Formula & Space group & Functional & Strongest infrared line [cm-1] & Strongest infrared line's intensity [km/mol] & Total infrared intensity [km/mol] & Highest polar longitudinal frequency [cm-1] \\
\hline
SrCaMnTe3 & Cmcm & r2SCAN+rVV10 and PBEsol+U & 164 & 285 & 1038 & 226 \\
hexagonal BaI2 & - & r2SCAN+rVV10 and r2SCAN & 101 & 78.4 & 246 & 130 \\
krausite (KFe(SO4)2·H2O) & - & r2SCAN+U and HSE06 & 1083 & 1506 & 11600 & 3574 \\
trigonal Ge2La6S14Zn & P3 & r²SCAN & 253 & 2477 & 11078 & 436 \\
1T-HfS2 & - & r2SCAN+rVV10 and r2SCAN & 158 & 1749 & 1826 & 329 \\
rhombohedral B2S4Sr & R-3 & r²SCAN & 863 & 1910 & 3106 & 964 \\
SrCaMnGaO5 & C2 & r2SCAN+U and HSE06 & 582 & 1153 & 7486 & 770 \\
orthorhombic Ge3Ru2 & Pbcn & r²SCAN & 296 & 557 & 4427 & 347 \\
orthorhombic H4Mg2Ru & Cmcm & r²SCAN & 1678 & 934 & 4363 & 1909 \\
tetragonal BeCu2GeS4 & I-42m & r²SCAN & 459 & 1228 & 2534 & 561 \\
rhombohedral F15PrZr3 & R3m & r²SCAN & 548 & 1649 & 8443 & 664 \\
orthorhombic O3SeZn & Pbca & r²SCAN & 717 & 337 & 2593 & 863 \\
monoclinic O6RhY2Zn & P21/c & PBEsol+U & 457 & 1265 & 9226 & 636 \\
monoclinic F5MnSc & C2/c & r2SCAN+U and HSE06 & 512 & 792 & 2685 & 688 \\
hexagonal BiNSr3 & P63/mmc & r2SCAN+rVV10 and r2SCAN & 395 & 2329 & 4382 & 451 \\
rhombohedral Ag3BO3 & R-3c & r²SCAN & 1220 & 2315 & 4023 & 1289 \\
orthorhombic F2Se3SnSr2 & Pnma & r²SCAN & 232 & 693 & 2041 & 341 \\
Ba6Y2W3O18 & R-3m & r²SCAN & 582 & 4454 & 32555 & 848 \\
KMoO3(IO3) & P21/c & r²SCAN & 633 & 2345 & 6851 & 970 \\
Ba2YFeO6 & Fm-3m & r2SCAN+U and HSE06 & 504 & 5294 & 12526 & 667 \\
InGaSiF6 & P3m1 & r²SCAN & 699 & 1589 & 3299 & 775 \\
RbFe2Te3 & Cmcm & r2SCAN+rVV10 and PBEsol+U & 205 & 292 & 521 & 255 \\
rhombohedral RbS2Tb & R-3m & r2SCAN+rVV10 and r2SCAN & 177 & 1117 & 1394 & 295 \\
antifluorite Be2C & - & r²SCAN & 642 & 3922 & 3922 & 954 \\